Within DFT (PBEsol), a Zn-for-Pd substitution in YPdAl5 [P4/mmm, tetragonal] (1 in every 4 substituted) is found to have a substitution energy of 2.60 eV.

An Al-for-B substitution (site 1 of 2) in GaB4P5 [Imm2, orthorhombic] (1 in every 12 substituted) was studied in DFT (r2SCAN), where its substitution energy equals 0.39 eV.

Within r2SCAN+SOC, Zr substituting for Ti in B19 TiPd [Pmma] (1 in 16) (remark: doubtful: it includes the strain energy of another functional's geometry) is found to have a substitution energy of -0.05 eV.

A Zr-for-Ta substitution in Ta2CSb2 [R-3m, rhombohedral] (1 in every 14 substituted) was studied in HSE06+D3(BJ), where its substitution energy equals -0.95 eV.

A Ba-for-La substitution in NP-LaPdSn (1 in every 8 substituted) was studied in PET-MAD-S 1.6 (machine-learned potential), where its substitution energy equals 0.75 eV.

Cl substituting for O (next to 1 Nb) in ZrNbO4F [P2221] (1 in 16) was studied in r2SCAN+D3(BJ)-ATM, where its substitution energy equals 2.58 eV.

Br substituting for Se (site 3 of 4) in W3MoS2Se4Te2 [P3m1] (1 in 12) was studied in rev-vdW-DF2, where its substitution energy equals 1.23 eV.

Within PET-OMat-S (machine-learned potential), an Al-for-Sn substitution (5-fold site) in Sr2Rh4Sn3Sb [C222, orthorhombic] (1 in every 9 substituted) is found to have a substitution energy of -0.14 eV.

Within DFT-LDA, an Ir-for-Ga substitution in Ga2Te5 [I4/m, tetragonal] (1 in every 8 substituted) (remark: doubtful: it includes the strain energy of another functional's geometry) is found to have a substitution energy of 2.32 eV.

Within DFT (PBEsol), Sc substituting for Mg in MgSiO3 post-perovskite [Cmcm] (1 in 6) is found to have a substitution energy of 0.56 eV.

Within PET-OMat-S (machine-learned potential), a Co-for-Cr substitution in MoCr2 [Fd-3m, cubic] (1 in every 16 substituted) is found to have a substitution energy of -0.19 eV.

Within HSE06+D3(BJ), a Ti-for-In substitution in Bi2Te3-type In2Te3 [R-3m, rhombohedral] (1 in every 14 substituted) is found to have a substitution energy of -0.96 eV.

Hg substituting for Al in Nb3Mo3PtAl [R3] (1 in 4) was studied in r2SCAN+SOC (remark: doubtful: it includes the strain energy of another functional's geometry), where its substitution energy equals 1.56 eV.

A Cu-for-Mn substitution in CrMnPd6 [P4/mmm, tetragonal] (1 in every 4 substituted) was studied in DFT (PBEsol), where its substitution energy equals 0.52 eV.

A N-for-O substitution (3-fold site) in V2O5 [C2/m, monoclinic] (1 in every 20 substituted) was studied in r2SCAN+rVV10, where its substitution energy equals 4.62 eV.

A Pd-for-Pt substitution (site 2 of 4) in Ca2HfPt7P3 [F222, orthorhombic] (1 in every 14 substituted) was studied in DFT (PBEsol), where its substitution energy equals 0.23 eV.

A Zn-for-Pt substitution in RhPtSi [F-43m, cubic] (1 in every 8 substituted) was studied in SG4, where its substitution energy equals 1.01 eV.

Within r2SCAN+D3(BJ)+SOC, a Ge-for-As substitution (site 5 of 8) in ordered In0.125Ga0.375Al0.5As [Cm, monoclinic] (1 in every 24 substituted) (remark: doubtful: it includes the strain energy of another functional's geometry) is found to have a substitution energy of 2.02 eV.

Within r2SCAN+rVV10, a Bi-for-S substitution in 1T-NbS2 (1 in every 18 substituted) (remark: doubtful: it includes the strain energy of another functional's geometry) is found to have a substitution energy of 2.17 eV.

Within SevenNet-l3i5 (machine-learned potential), Zr substituting for Hf in HfPd2Cu [Pmmn] (1 in 8) is found to have a substitution energy of 0.14 eV.

A Se-for-S substitution in Hg2ZnSTe2 [I-4m2, tetragonal] (1 in every 5 substituted) was studied in DFT-LDA (remark: doubtful: it includes the strain energy of another functional's geometry), where its substitution energy equals 0.09 eV.

Within DFT (r2SCAN), a Bi-for-vanadium substitution in L12 VCo3 (1 in every 8 substituted) is found to have a substitution energy of 3.19 eV.

A Zr-for-Hf substitution (10-fold site) in Hf2PtGa2 [C2/m, monoclinic] (1 in every 12 substituted) was studied in optB88-vdW (remark: doubtful: it includes the strain energy of another functional's geometry), where its substitution energy equals -0.04 eV.

Within SevenNet-l3i5 (machine-learned potential), an Ag-for-Cu substitution in V2CuAl [P4/mmm, tetragonal] (1 in every 8 substituted) is found to have a substitution energy of 0.72 eV.

Within PET-OMat-S (machine-learned potential), a Zr-for-Ti substitution in Ti2Si3 [P63/mmc, hexagonal] (1 in every 16 substituted) is found to have a substitution energy of -0.14 eV.

A Cl-for-S substitution (site 6 of 7) in ordered W0.75Mo0.25S1.75Se0.25 [Pm, monoclinic] (1 in every 28 substituted) was studied in PET-OMat-S (machine-learned potential) (remark: doubtful: it includes the strain energy of another functional's geometry), where its substitution energy equals 0.77 eV.

A Cd-for-Al substitution (site 2 of 2) in La9Al3N2 [P-3m1, trigonal] (1 in every 6 substituted) was studied in OFR2 (remark: doubtful: it includes the strain energy of another functional's geometry), where its substitution energy equals 0.20 eV.

Within DFT (r2SCAN), a Ni-for-Pt substitution in LaPtPdIn [P-6m2, hexagonal] (1 in every 8 substituted) is found to have a substitution energy of 1.48 eV.

Within AM05, an As-for-S substitution (site 3 of 4) in Cd6ZnS4Se3 [R3m, rhombohedral] (1 in every 12 substituted) (remark: doubtful: it includes the strain energy of another functional's geometry) is found to have a substitution energy of 2.45 eV.

Within SevenNet-l3i5 (machine-learned potential), a W-for-Zr substitution in ZrPdAg [P4/nmm, tetragonal] (1 in every 8 substituted) is found to have a substitution energy of 1.69 eV.

Within MACE-MPA-0 (machine-learned potential), a Sn-for-Ga substitution in La2Ni3Ga2 [P21/m, monoclinic] (1 in every 8 substituted) is found to have a substitution energy of 0.23 eV.

Within vdW-DF3-opt2, a S-for-As substitution (site 1 of 3) in In3Ga2AlAs6 [P1, triclinic] (1 in every 18 substituted) (remark: doubtful: it includes the strain energy of another functional's geometry) is found to have a substitution energy of -0.33 eV.